Crystal  Space group  System  Theory  Remark  Result
substitutional Si on the C site near the SiO₂/4H-SiC(11̄00) interface  -  0.2 Å into the amorphous SiO2 from interface 2, at a site bonded to 1 O + 3 Si  hybrid DFT (HSE06)  one site in one model; its depth differs with its charge; this method missed its lab check  position of the +2/+1 charge transition level relative to the valence-band maximum of 4H-SiC 0.11 eV; depth of the +2/+1 charge transition level below the conduction band edge of 4H-SiC 3.02 eV; (+2/+1) charge transition level above the VBM of amorphous SiO₂ 2.61 eV; CTL (+2/+1) depth below the a-SiO₂ CBM 4.87 eV; position of the +1/0 charge transition level relative to the valence-band maximum of 4H-SiC 0.59 eV; depth of the +1/0 charge transition level below the conduction band edge of 4H-SiC 2.55 eV
a-In-Ga-O (cation ratio In:Ga = 1:5)  -  Ga atom (bonded to 4 O; 3.14 Å from the defect) at an O vacancy (charge +2; the missing O was bonded to 4 Ga; nearest metals Ga at 2.2 Å, Ga at 2.3 Å, Ga at 3.1 Å, Ga at 3.1 Å and Ga at 3.1 Å)  DFT (r2SCAN)  such values missed their lab check; a learned potential made the glass; includes a lasting rearrangement of the glass  nuclear quadrupole coupling constant C_Q of ⁷¹Ga 31.0 MHz; quadrupolar asymmetry 0.54
CoH(PF₃)₄ on Co/Si-terminated CoSi(100) with 10.2 preadsorbed H atoms/nm²  -  1.56 nm² cell  rev-vdW-DF2  this method missed its lab check on clean surfaces  adsorption energy (negative values indicate binding) -0.59 eV; ΔΔE_ads vs. clean surface (positive = weaker binding) 0.13 eV
magnesium oxide (MgO)  -  Ni_Mg defect, charge +1, spin 1/2, about D4h symmetry, nucleus: O with 5 Mg at 2.09 to 2.11 Å and 1 Ni at 2.13 Å, 2.13 Å from the atom with the most spin, mean of 2 alike  DD-PBE0 on HSE06 geometries  -  ¹⁷O A_iso -47.7 MHz; ¹⁷O dipolar hyperfine coupling T (A∥ = a_iso + 2T) -14.4 MHz; eQV_zz/h at the ¹⁷O nucleus -1.93 MHz; site spin magnetisation (Voronoi-cell integration) 0.077 electrons
formation of Ga(C₂H₄)(C₂H₅)₂ and CHF₃ from Ga(C₂H₅)₃ and CF₃ via gas-phase abstraction  -  -  PBE0-D3(BJ)//ωB97X-D3(BJ)  the same calculation in ωB97M-V missed its lab check on activation energies  enthalpic barrier at 298 K from infinitely separated reactants along the doublet reaction path 11.7 kJ mol⁻¹
GaAs  F-43m  ordered alloy with Sb on 1 of 8 As sites, neutral Ga8As7Sb cell of symmetry F-43m, in tension along [111], other stresses relaxed  DFT-PBEsol  -  true stress σ at a tensile strain of 1% 1.21 GPa; true stress σ at a tensile strain of 2.5% 2.97 GPa; true stress σ at a tensile strain of 5% 5.72 GPa; true stress σ at a tensile strain of 7.5% 8.07 GPa; true stress σ at a tensile strain of 10% 9.97 GPa; true stress σ at a tensile strain of 12.5% 11.3 GPa
Rh(acac)3* ⟶ Rh(CH₃C(O)CHC(CH₂)O)(acac)2* + H* over Rh(211) at a precoverage of 5.6 NH nm⁻²  -  1.78 nm² cell, acac: acetylacetonate  harmonic transition-state theory on optB88-vdW//rev-vdW-DF2  the same calculation in rev-vdW-DF2 missed its lab check on clean surfaces' barriers; any barrier to entering the layer is left out; may be too fast, as any rise to the separated fragments isn't counted  log10 of the probability of reaction per impinging gas molecule at 300 °C, provided the layer does not block it 0.0
CuCl adsorbed on Al-terminated θ-CuAl2(001) precovered with 19.2 H per nm²  -  1.46 nm² cell  rev-vdW-DF2  -  net Bader charge of the adsorbate -0.59 e; adsorbate-induced work function change -0.23 eV; upper end of the adsorbate's harmonic vibrational spectrum 286 cm⁻¹